Formula & Space group & Case & Theory & Remark & Result \\
\hline
triclinic SrZn(OH)$_4$·H$_2$O & P$\bar{1}$, triclinic & holes & r²SCAN + SOC & The holes are so heavy that they may hop rather than move in bands, which the calculation assumes & Seebeck coefficient S at T = 300 K and doping concentration 1e+18 cm⁻³ 773 μV K⁻¹; Seebeck coefficient S at T = 300 K and doping concentration 1e+19 cm⁻³ 575 μV K⁻¹; Seebeck coefficient S at T = 300 K and doping concentration 1e+20 cm⁻³ 377 μV K⁻¹; Seebeck coefficient S at T = 300 K and doping concentration 1e+21 cm⁻³ 182 μV K⁻¹ \\
monoclinic TaVO$_5$ & P2$_1$/c, monoclinic & holes & HSE06 hybrid DFT & - & Seebeck coefficient S at T = 300 K and doping concentration 1e+18 cm⁻³ 691 μV K⁻¹; Seebeck coefficient S at T = 300 K and doping concentration 1e+19 cm⁻³ 493 μV K⁻¹; Seebeck coefficient S at T = 300 K and doping concentration 1e+20 cm⁻³ 296 μV K⁻¹; Seebeck coefficient S at T = 300 K and doping concentration 1e+21 cm⁻³ 109 μV K⁻¹ \\
γ-zinc orthophosphate & - & holes & r²SCAN + SOC & - & Seebeck coefficient S at T = 300 K and doping concentration 1e+18 cm⁻³ 642 μV K⁻¹; Seebeck coefficient S at T = 300 K and doping concentration 1e+19 cm⁻³ 444 μV K⁻¹; Seebeck coefficient S at T = 300 K and doping concentration 1e+20 cm⁻³ 252 μV K⁻¹; Seebeck coefficient S at T = 300 K and doping concentration 1e+21 cm⁻³ 96 μV K⁻¹ \\
MgGeP2 & I-42d & electrons & HSE06 + SOC & - & Seebeck coefficient S at T = 300 K and doping concentration 1e+18 cm⁻³ -406 μV K⁻¹; Seebeck coefficient S at T = 300 K and doping concentration 1e+19 cm⁻³ -232 μV K⁻¹; Seebeck coefficient S at T = 300 K and doping concentration 1e+20 cm⁻³ -120 μV K⁻¹; Seebeck coefficient S at T = 300 K and doping concentration 1e+21 cm⁻³ -41 μV K⁻¹ \\
6R-lead(II) iodide & - & holes & HSE06 + SOC & - & Seebeck coefficient S at T = 300 K and doping concentration 1e+18 cm⁻³ 446 μV K⁻¹; Seebeck coefficient S at T = 300 K and doping concentration 1e+19 cm⁻³ 254 μV K⁻¹; Seebeck coefficient S at T = 300 K and doping concentration 1e+20 cm⁻³ 110 μV K⁻¹; Seebeck coefficient S at T = 300 K and doping concentration 1e+21 cm⁻³ 103 μV K⁻¹ \\
cubic Rb$_3$ScCl$_6$ & Fm$\bar{3}$m, cubic & holes & HSE06 + SOC & - & Seebeck coefficient S at T = 300 K and doping concentration 1e+18 cm⁻³ 750 μV K⁻¹; Seebeck coefficient S at T = 300 K and doping concentration 1e+19 cm⁻³ 551 μV K⁻¹; Seebeck coefficient S at T = 300 K and doping concentration 1e+20 cm⁻³ 354 μV K⁻¹; Seebeck coefficient S at T = 300 K and doping concentration 1e+21 cm⁻³ 157 μV K⁻¹ \\
monoclinic Mg$_7$Si$_8$O$_{22}$(O$_2$) & C2/m, monoclinic & electron transport & r²SCAN + SOC & The electrons are so heavy that they may hop rather than move in bands, which the calculation assumes & Seebeck coefficient S at T = 300 K and doping concentration 1e+18 cm⁻³ -685 μV K⁻¹; Seebeck coefficient S at T = 300 K and doping concentration 1e+19 cm⁻³ -486 μV K⁻¹; Seebeck coefficient S at T = 300 K and doping concentration 1e+20 cm⁻³ -287 μV K⁻¹; Seebeck coefficient S at T = 300 K and doping concentration 1e+21 cm⁻³ -72 μV K⁻¹ \\
monoclinic SrO$_2$ (strontium peroxide) & C2/c, monoclinic & holes & r²SCAN + SOC & - & Seebeck coefficient S at T = 300 K and doping concentration 1e+18 cm⁻³ 796 μV K⁻¹; Seebeck coefficient S at T = 300 K and doping concentration 1e+19 cm⁻³ 598 μV K⁻¹; Seebeck coefficient S at T = 300 K and doping concentration 1e+20 cm⁻³ 401 μV K⁻¹; Seebeck coefficient S at T = 300 K and doping concentration 1e+21 cm⁻³ 212 μV K⁻¹ \\
zircon-type scandium vanadate & I4$_1$/amd, tetragonal & electron transport & r²SCAN + SOC & - & Seebeck coefficient S at T = 300 K and doping concentration 1e+18 cm⁻³ -509 μV K⁻¹; Seebeck coefficient S at T = 300 K and doping concentration 1e+19 cm⁻³ -313 μV K⁻¹; Seebeck coefficient S at T = 300 K and doping concentration 1e+20 cm⁻³ -136 μV K⁻¹; Seebeck coefficient S at T = 300 K and doping concentration 1e+21 cm⁻³ -37 μV K⁻¹ \\
tetragonal SrCu$_2$F$_8$ & I422, tetragonal & electron transport & HSE06 + SOC & The electrons are so heavy that they may hop rather than move in bands, which the calculation assumes & Seebeck coefficient S at T = 300 K and doping concentration 1e+18 cm⁻³ -738 μV K⁻¹; Seebeck coefficient S at T = 300 K and doping concentration 1e+19 cm⁻³ -540 μV K⁻¹; Seebeck coefficient S at T = 300 K and doping concentration 1e+20 cm⁻³ -342 μV K⁻¹; Seebeck coefficient S at T = 300 K and doping concentration 1e+21 cm⁻³ -149 μV K⁻¹ \\
Mg3In2S6 & R3 & holes & HSE06 + SOC & - & Seebeck coefficient S at T = 300 K and doping concentration 1e+18 cm⁻³ 604 μV K⁻¹; Seebeck coefficient S at T = 300 K and doping concentration 1e+19 cm⁻³ 407 μV K⁻¹; Seebeck coefficient S at T = 300 K and doping concentration 1e+20 cm⁻³ 217 μV K⁻¹; Seebeck coefficient S at T = 300 K and doping concentration 1e+21 cm⁻³ 73 μV K⁻¹ \\
α-ZrI2 & P21/m & electrons & r²SCAN + SOC & The undoped crystal's own electrons and holes change the coefficient by 10 μV/K or more up to 10¹⁸ per cm³ at 300 K, up to 10²⁰ at 600 K and up to 10²⁰ at 900 K, and the second set's often at heavier doping and lower temperature too. Those values hang on the gap, and on giving electrons and holes the same relaxation time. r2SCAN usually makes a gap too narrow. HSE06 gives these bands a gap of 0.64 eV & Seebeck coefficient S at T = 300 K and doping concentration 1e+18 cm⁻³ -493 μV K⁻¹; Seebeck coefficient S at T = 300 K and doping concentration 1e+19 cm⁻³ -430 μV K⁻¹; Seebeck coefficient S at T = 300 K and doping concentration 1e+20 cm⁻³ -240 μV K⁻¹; Seebeck coefficient S at T = 300 K and doping concentration 1e+21 cm⁻³ -84 μV K⁻¹ \\
brookite titanium dioxide & Pbca, orthorhombic & electron transport & HSE06 + SOC & - & Seebeck coefficient S at T = 300 K and doping concentration 1e+18 cm⁻³ -574 μV K⁻¹; Seebeck coefficient S at T = 300 K and doping concentration 1e+19 cm⁻³ -377 μV K⁻¹; Seebeck coefficient S at T = 300 K and doping concentration 1e+20 cm⁻³ -187 μV K⁻¹; Seebeck coefficient S at T = 300 K and doping concentration 1e+21 cm⁻³ -47 μV K⁻¹ \\
tetragonal Y$_3$Si$_6$N$_{11}$ & P4bm, tetragonal & electron transport & r²SCAN + SOC & - & Seebeck coefficient S at T = 300 K and doping concentration 1e+18 cm⁻³ -650 μV K⁻¹; Seebeck coefficient S at T = 300 K and doping concentration 1e+19 cm⁻³ -452 μV K⁻¹; Seebeck coefficient S at T = 300 K and doping concentration 1e+20 cm⁻³ -261 μV K⁻¹; Seebeck coefficient S at T = 300 K and doping concentration 1e+21 cm⁻³ -95 μV K⁻¹ \\
Ca2NbO3N & Cmc21 & electrons & r²SCAN + SOC & - & Seebeck coefficient S at T = 300 K and doping concentration 1e+18 cm⁻³ -531 μV K⁻¹; Seebeck coefficient S at T = 300 K and doping concentration 1e+19 cm⁻³ -337 μV K⁻¹; Seebeck coefficient S at T = 300 K and doping concentration 1e+20 cm⁻³ -172 μV K⁻¹; Seebeck coefficient S at T = 300 K and doping concentration 1e+21 cm⁻³ -68 μV K⁻¹ \\
2H-WSe2 & P63/mmc & electrons & HSE06 + SOC & - & Seebeck coefficient S at T = 300 K and doping concentration 1e+18 cm⁻³ -553 μV K⁻¹; Seebeck coefficient S at T = 300 K and doping concentration 1e+19 cm⁻³ -356 μV K⁻¹; Seebeck coefficient S at T = 300 K and doping concentration 1e+20 cm⁻³ -171 μV K⁻¹; Seebeck coefficient S at T = 300 K and doping concentration 1e+21 cm⁻³ -58 μV K⁻¹ \\
monoclinic Ba$_2$LaSbO$_6$ & C2/m, monoclinic & electron transport & r²SCAN + SOC & - & Seebeck coefficient S at T = 300 K and doping concentration 1e+18 cm⁻³ -440 μV K⁻¹; Seebeck coefficient S at T = 300 K and doping concentration 1e+19 cm⁻³ -248 μV K⁻¹; Seebeck coefficient S at T = 300 K and doping concentration 1e+20 cm⁻³ -108 μV K⁻¹; Seebeck coefficient S at T = 300 K and doping concentration 1e+21 cm⁻³ -51 μV K⁻¹ \\
NbCoSn half-Heusler & - & holes & r²SCAN + SOC & The undoped crystal's own electrons and holes change the coefficient by 10 μV/K or more up to 10¹⁹ per cm³ at 900 K, and the second set's often at heavier doping and lower temperature too. Those values hang on the gap, and on giving electrons and holes the same relaxation time. HSE06 gives these bands a gap of 1.41 eV & Seebeck coefficient S at T = 300 K and doping concentration 1e+18 cm⁻³ 726 μV K⁻¹; Seebeck coefficient S at T = 300 K and doping concentration 1e+19 cm⁻³ 528 μV K⁻¹; Seebeck coefficient S at T = 300 K and doping concentration 1e+20 cm⁻³ 333 μV K⁻¹; Seebeck coefficient S at T = 300 K and doping concentration 1e+21 cm⁻³ 157 μV K⁻¹ \\
CsSnPS4 & Pnma & electrons & HSE06 + SOC & - & Seebeck coefficient S at T = 300 K and doping concentration 1e+18 cm⁻³ -625 μV K⁻¹; Seebeck coefficient S at T = 300 K and doping concentration 1e+19 cm⁻³ -427 μV K⁻¹; Seebeck coefficient S at T = 300 K and doping concentration 1e+20 cm⁻³ -230 μV K⁻¹; Seebeck coefficient S at T = 300 K and doping concentration 1e+21 cm⁻³ -43 μV K⁻¹ \\
monoclinic SrP$_2$O$_6$ (strontium metaphosphate) & P2$_1$/c, monoclinic & electron transport & HSE06 + SOC & - & Seebeck coefficient S at T = 300 K and doping concentration 1e+18 cm⁻³ -405 μV K⁻¹; Seebeck coefficient S at T = 300 K and doping concentration 1e+19 cm⁻³ -214 μV K⁻¹; Seebeck coefficient S at T = 300 K and doping concentration 1e+20 cm⁻³ -68 μV K⁻¹ \\
monoclinic Ba$_2$CaSnS$_4$ & P2/m, monoclinic & electron transport & r²SCAN + SOC & - & Seebeck coefficient S at T = 300 K and doping concentration 1e+18 cm⁻³ -492 μV K⁻¹; Seebeck coefficient S at T = 300 K and doping concentration 1e+19 cm⁻³ -301 μV K⁻¹; Seebeck coefficient S at T = 300 K and doping concentration 1e+20 cm⁻³ -136 μV K⁻¹; Seebeck coefficient S at T = 300 K and doping concentration 1e+21 cm⁻³ -37 μV K⁻¹ \\
rhombohedral GaF$_3$ (gallium fluoride) & R$\bar{3}$c, rhombohedral & holes & HSE06 + SOC & The holes are so heavy that they may hop rather than move in bands, which the calculation assumes & Seebeck coefficient S at T = 300 K and doping concentration 1e+18 cm⁻³ 858 μV K⁻¹; Seebeck coefficient S at T = 300 K and doping concentration 1e+19 cm⁻³ 660 μV K⁻¹; Seebeck coefficient S at T = 300 K and doping concentration 1e+20 cm⁻³ 462 μV K⁻¹; Seebeck coefficient S at T = 300 K and doping concentration 1e+21 cm⁻³ 266 μV K⁻¹ \\
orthorhombic Sr$_2$PbO$_4$ (strontium orthoplumbate) & Pbam, orthorhombic & electron transport & r²SCAN + SOC & - & Seebeck coefficient S at T = 300 K and doping concentration 1e+18 cm⁻³ -377 μV K⁻¹; Seebeck coefficient S at T = 300 K and doping concentration 1e+19 cm⁻³ -189 μV K⁻¹; Seebeck coefficient S at T = 300 K and doping concentration 1e+20 cm⁻³ -58 μV K⁻¹ \\
orthorhombic SrSc$_2$O$_4$ (strontium scandate) & Cmcm, orthorhombic & holes & HSE06 + SOC & - & Seebeck coefficient S at T = 300 K and doping concentration 1e+18 cm⁻³ 717 μV K⁻¹; Seebeck coefficient S at T = 300 K and doping concentration 1e+19 cm⁻³ 519 μV K⁻¹; Seebeck coefficient S at T = 300 K and doping concentration 1e+20 cm⁻³ 326 μV K⁻¹; Seebeck coefficient S at T = 300 K and doping concentration 1e+21 cm⁻³ 157 μV K⁻¹ \\